First-principles data

r2SCAN predicts that Na₄CdFe₂SnO₈ (C2/m) has a ΔE_f of -1.71 eV atom⁻¹.
r2SCAN+rVV10 gives Sc₂TiSnO₆ (P-3) a ΔE_f of -3.23 eV atom⁻¹.
r2SCAN predicts that PdSi₆ (R-3m) has a ΔE_f of 0.07 eV atom⁻¹.
r2SCAN predicts that AgAlSiS4 (I-4) has a ΔE_f of -0.84 eV atom⁻¹.
r2SCAN predicts that CrNi₂Ir (P4/mmm) has a ΔE_f of -0.07 eV atom⁻¹.
r2SCAN predicts that NbGe₆ (P-1) has a ΔE_f of -0.03 eV atom⁻¹.
r2SCAN+rVV10 predicts that 1T-NbTe₂ (spin-unpolarized) has a ΔE_f of -0.51 eV atom⁻¹.
r2SCAN+rVV10 predicts that Y₂ZnAs₂Se (I4/mmm) has a ΔE_f of -1.34 eV atom⁻¹.